When La2CoNiSi4 (Amm2) is calculated with r2SCAN meta-GGA, the plasma energy ħω_p is 2.98 eV, the root mean square (RMS) electron velocity on the Fermi surface is 3.61 ×10⁵ m/s, the λ × ρ_0 is 21.8 ×10⁻¹⁶ Ω m², the lowest free-carrier plasma energy is 1.86 eV, the highest plasma frequency ω_p in any direction is 3.65 eV and the product of resistivity and electron mean free path along the most favourable axis is 15.0 ×10⁻¹⁶ Ω m².
When the 193Ir Mössbauer spectrum of Y2RhIrAl (Imm2) is calculated with r2SCAN meta-GGA, the Ir Mössbauer shift δ (w.r.t. Ir metal) is 1.55 mm/s.
We ran r2SCAN meta-GGA on orthorhombic LaIr (No. 63) and found that its total DOS at the Fermi energy calculated with SOC is 0.24 per eV per atom and its cohesive energy E_c including the spin-orbit interaction is 5.83 eV/atom.
We ran r2SCAN+U on tetragonal BaGdCo2O5 (No. 123) and found that its real permittivity ε′ at 633 nm is 3.7 and its dielectric loss factor ε″ at 633 nm wavelength is 1.0.
When tetragonal Ba5Ga3 (No. 140) is calculated with r2SCAN meta-GGA, the Fermi-level DOS projected onto Ba 5d orbitals (per eV per Ba atom) is 0.81, the Fermi-level DOS projected onto Ga 4s orbitals (per eV per Ga atom) is 0.013 and the Fermi-level DOS projected onto Ga 4p orbitals (per eV per Ga atom) is 1.07.
We ran r2SCAN meta-GGA on monoclinic Sc6AsSe2S3 (No. 12) and found that its resistivity–mean free path product along the worst axis is 26.2 ×10⁻¹⁶ Ω m².
When tetragonal Ba2Au4AlGe3 (No. 115) is calculated with r2SCAN meta-GGA, the real permittivity ε′ at 633 nm is -1.3 and the dielectric loss factor ε″ at 633 nm wavelength is 15.
We ran r2SCAN+U on monoclinic Zn2MnSbO6 (No. 11) and found that its maximum integrated spin magnetization within an atomic sphere is 3.37 Bohr magnetons and its energy change from the most favourable altermagnetic order to the most favourable competing order is -9.5 meV per magnetic atom.
When monoclinic C14H12Cl2CuN4S2 (No. 4) is calculated with r2SCAN+rVV10, the minimum N–H interatomic distance is 1.01 angstrom, the minimum C–H interatomic distance is 1.08 angstrom, the minimum C–N interatomic distance is 1.32 angstrom, the closest C–C contact distance is 1.39 angstrom, the minimum C–S interatomic distance is 1.74 angstrom and the minimum Cu–N interatomic distance is 1.97 angstrom.
When orthorhombic RbHClF (No. 46) is calculated with HSE06 hybrid DFT, the theoretical E_gap is 6.41 eV.
We ran r2SCAN meta-GGA on Li2MgGeSe4 (Pmn21) and found that its E_form is -1.06 eV/atom.
When trigonal BiScNpO6 (No. 163) is calculated with r2SCAN shifted to the HSE06 gap, the n_o(589 nm) is 2.45 and the refractive index along the c axis at 589 nm is 2.35.
We ran HSE06 hybrid DFT on monoclinic Sm5Pt2O12 (No. 12) (remark: 4f moments left out) and found that its size of the largest magnetic moment inside any platinum atomic sphere is 0.20 Bohr magnetons.
When V2MoGe6 (C222) is calculated with r2SCAN meta-GGA (remark: metallic, and in good metals electrons carry most of the heat), the ratio of bulk to shear moduli (K/G) is 1.24, the longitudinal sound velocity is 6.17 km/s, the v_t is 3.84 km/s, the average sound velocity is 4.23 km/s, the Debye temperature is 514 K and the minimum lattice thermal conductivity κ_min is 1.3 W/(m·K).
We ran r2SCAN+rVV10 on cubic ThSb (No. 221) and found that its total DOS at the Fermi energy calculated with SOC is 0.55 per eV per atom.
We ran r2SCAN+U on monoclinic Ho2CuB4O10 (No. 14) and found that its total moment (4f moments not included) is 1 μB per formula unit and its μ₀M (excl. 4f moments) is 0.076 T.
We ran r2SCAN meta-GGA on the 121Sb Mössbauer effect in monoclinic Ti8Ge2Sb (No. 12) and found that its Sb Mössbauer isomer shift with respect to InSb is 2.80 mm/s, its Sb quadrupole interaction eQV_zz is 3.16 mm/s, its electric field gradient V_zz at Sb is -7.21 ×10²¹ V/m² and its Sb quadrupolar asymmetry parameter η_Q is 0.26.
We ran r2SCAN meta-GGA on SrCaSi4 (P-3m1) and found that its V/N is 22.4 Å^3/atom.
We ran r2SCAN+rVV10 on monoclinic CaIn3Bi4 (No. 12) and found that its G is 11.3 GPa, its Young's modulus E is 31.3 GPa, its negative ratio of transverse to axial strain is 0.39, its theoretical density is 8.66 g/cc, its B is 45.5 GPa and its A_U is 1.8.
When orthorhombic RbGd2F7 (No. 65) is calculated with r2SCAN meta-GGA, the magnetic moment per atom is 0.00 Bohr magnetons per atom.
When tetragonal ScNiCu2 (No. 119) is calculated with r2SCAN meta-GGA, the electric field gradient V_zz at Sc is 0.07 ×10²¹ V/m², the Sc quadrupolar asymmetry parameter η_Q is 0.00, the magnitude of e²qQ/h at the Sc site is 0.358 MHz, the highest zero-field quadrupole resonance frequency of the Sc nuclei is 0.077 MHz, the electric field gradient V_zz at Ni is -0.32 ×10²¹ V/m² and the Ni quadrupolar asymmetry parameter η_Q is 0.00.
When hexagonal PtZn5 (No. 189) is calculated with r2SCAN meta-GGA, the spectral width of the indefinite-permittivity range is 0.00 eV and the mean imaginary part of the interband dielectric function from 800 to 2500 nm is 33.
We ran r2SCAN meta-GGA on tetragonal MgPd3 (No. 139) and found that its imaginary part of the interband dielectric function at 0.5 eV is 65, its imaginary part of the interband dielectric function at 0.75 eV is 50, its imaginary part of the interband dielectric function at 1 eV is 36, its imaginary part of the interband dielectric function at 1.25 eV is 27, its imaginary part of the interband dielectric function at 1.5 eV is 21 and its imaginary part of the interband dielectric function at 2 eV is 23.
We ran r2SCAN+rVV10 on orthorhombic OsOF4 (No. 19) and found that its minimum Os–O interatomic distance is 1.64 angstrom and its minimum Os–F interatomic distance is 1.85 angstrom.